Simulation summary

We ran r2SCAN+rVV10//rev-vdW-DF2 on the reaction Ru(tmm)* + O* → Ru* + CH2C(CH2)CH2O* on Ru(10-11) (tmm: trimethylenemethane) (remark: this method puts whole depositions too far uphill) and found that its surface reaction energy ΔE, each adsorbate in its own cell is 1.10 eV.